{"formula": "orthorhombic rubidium tin chloride (RbSn2Cl5)", "sg": "Fmmm", "xc": "DFT-HSE06", "calculated widest gap near the Fermi level [eV]": 3.914, "calculated gap between filled and empty levels [eV]": 3.914}
{"formula": "post-perovskite CaRhO3", "xc": "DFT-HSE06", "calculated band gap [eV]": 0.00}
{"formula": "tetragonal MgAg2SiS4", "sg": "I-42m", "case": "Ag_Mg^0, 32 atoms per supercell", "xc": "DFT-HSE06", "calculated widest gap near the Fermi level [eV]": 2.340, "calculated gap between filled and empty levels [eV]": 0.000}
{"formula": "orthorhombic TaNb2 intermetallic", "sg": "Cmmm", "case": "H_i^0, 24-atom cell, Ta-rich growth conditions", "xc": "DFT-r2SCAN", "formation energy [eV]": -0.50}
{"formula": "tetragonal SrRh2Sn2 intermetallic", "sg": "P4/nmm", "case": "(100) face, 9.0 Å thick layer", "xc": "DFT-r2SCAN", "surface energy [J/m²]": 1.02}
{"formula": "orthorhombic Y2Rh2Zn intermetallic", "sg": "Immm", "case": "(100) face, 10.2 Å thick layer", "xc": "optB88-vdW", "work function [eV]": 3.05}
{"formula": "TiTaO4", "sg": "P2/c", "case": "(001) surface, 5.0 Å film", "xc": "r²SCAN+SOC", "surface energy [J/m²]": 1.28}
{"formula": "monoclinic calcium silver germanide (CaAgGe2)", "sg": "P21/m", "case": "(010) face, 4.2 Å thick layer", "xc": "DFT-HSE06", "work function [eV]": 4.10}
{"formula": "tetragonal Pd5Ag intermetallic", "sg": "P4/mmm", "case": "(101) face, 10.7 Å thick layer", "xc": "PET-MAD-S 1.6 (machine-learned potential)", "surface energy [J/m²]": 1.63}
{"formula": "tetragonal cadmium mercury sulfide (CdHgS2)", "sg": "P-4m2", "case": "(100) face, 6.2 Å thick layer", "xc": "HISS", "ionization energy [eV]": 6.54}
{"formula": "orthorhombic Zr4Zn6AlSn5 intermetallic", "sg": "Fmmm", "xc": "DFT-r2SCAN", "density [g/cm³]": 7.502, "mean distance to the nearest neighbour [Å]": 2.923, "lattice constant a [Å]": 8.472, "lattice constant b [Å]": 8.624, "lattice constant c [Å]": 16.70, "mean distance from Al to its 12 nearest neighbours [Å]": 2.987}
{"formula": "Ba2Au4ZnGe3", "sg": "P-4m2", "xc": "optB88-vdW", "remark": "doubtful: it includes the strain energy of another functional's geometry", "formation energy [eV per atom]": -0.56}
{"formula": "trigonal Pd2TeSe6", "sg": "P-31m", "case": "(0001) face, 19.4 Å thick layer", "xc": "HISS", "calculated band gap [eV]": 0.00}
{"formula": "monoclinic Pt2Ni3CuAl6 intermetallic", "sg": "Cm", "xc": "DFT-PBEsol", "density of states within about 0.4 eV of the Fermi level [states/eV per atom]": 0.311}
{"formula": "SrCaIn2Al2Te8", "sg": "P422", "xc": "DFT-r2SCAN", "volume [Å³ per atom]": 34.9}
{"formula": "NiSe2", "sg": "I41/amd", "case": "(110) surface, 9.7 Å film", "xc": "SOGGA", "density of states within about 0.2 eV of the Fermi level [states/eV per atom]": 0.553}
{"formula": "orthorhombic magnesium vanadium oxide (MgV2O5)", "sg": "Cmcm", "xc": "DFT-HSE06", "magnetic moment [μB per atom]": 0.25}
{"formula": "hexagonal Fe2Co intermetallic", "sg": "P-6m2", "case": "(11-20) face, 4.9 Å thick layer", "xc": "DFT-r2SCAN", "remark": "doubtful: the reference from which the result counts may be unsound", "surface energy [J/m²]": -0.02}
{"formula": "monoclinic HfGeN2O", "sg": "Cc", "xc": "DFT-r2SCAN", "electron effective mass [electron masses]": 0.61}
{"formula": "vysotskite (PdS)", "sg": "P42/m", "case": "Cu_Pd (site 2 of 3), substitution level 1/16", "xc": "DFT-HSE06", "calculated gap between filled and empty levels [eV]": 0.000}
{"formula": "monoclinic La6CN2O3", "sg": "C2/m", "case": "V_La^0 (next to 3 N and 3 O), 36 atoms per supercell", "xc": "DFT-HSE06", "density of states within about 0.4 eV of the Fermi level [states/eV per atom]": 0.161}
{"formula": "In2Ga2S3Se", "sg": "Cm", "xc": "r²SCAN+D3(BJ)", "lattice constant a [Å]": 16.26, "lattice constant b [Å]": 3.758, "lattice constant c [Å]": 6.525, "density [g/cm³]": 4.574, "mean distance to the nearest neighbour [Å]": 2.387, "β of the conventional cell [°]": 97.56}
{"formula": "cubic ScNiSn intermetallic", "sg": "F-43m", "case": "(110) face, 10.8 Å thick layer", "xc": "DFT (LDA)", "density of states within about 0.2 eV of the Fermi level [states/eV per atom]": 0.731}
{"formula": "orthorhombic titanium sulfide (TiS5)", "sg": "Cmcm", "case": "two-dimensional (2D) nanosheet, 2-layer stack", "xc": "DFT-r2SCAN", "remark": "doubtful", "work function [eV]": 5.24}
{"formula": "tetragonal magnesium iridium gallium boride (Mg2Ir5GaB2)", "sg": "P4/mbm", "case": "Au_Ir (4-fold site), substitution level 1/20", "xc": "DFT-r2SCAN", "remark": "doubtful", "substitution energy [eV]": 1.61}
{"formula": "tetragonal Ba4CaAg intermetallic", "sg": "P4/mmm", "case": "(110) face, 11.6 Å thick layer", "xc": "HISS", "calculated band gap [eV]": 0.00}
{"formula": "monoclinic sodium cadmium germanide (Na6CdGe2)", "sg": "C2/m", "case": "(010) face, 5.2 Å thick layer", "xc": "PET-OMat-S (machine-learned potential)", "surface energy [J/m²]": 0.26}
{"formula": "orthorhombic Sn2Ge6Se6TeS", "sg": "Imm2", "xc": "DFT-PBEsol", "volume [Å³ per atom]": 23.2}
{"formula": "Ba3Mg2", "sg": "P4/mmm", "case": "(101) surface, 4.2 Å film", "xc": "DFT (LDA)", "calculated band gap [eV]": 0.00}
{"formula": "orthorhombic Cs2ZnCl3F2", "sg": "Amm2", "xc": "TM", "remark": "doubtful: it includes the strain energy of another functional's geometry", "formation energy [eV per atom]": -1.85}
{"formula": "monoclinic Hf4Nb2C3N3", "sg": "P2/m", "case": "V_Hf^0 (site 2 of 2), 24 atoms per supercell", "xc": "DFT-r2SCAN", "mean outward shift of the defect site's first shell of neighbours [Å]": 0.088, "largest shift of a host atom [Å]": 0.194}
{"formula": "orthorhombic BaZnGa intermetallic", "sg": "Pnma", "case": "V_Zn^0, 24-atom supercell, elemental reference states", "xc": "PET-OMAD-S (machine-learned potential)", "formation energy [eV]": 0.85}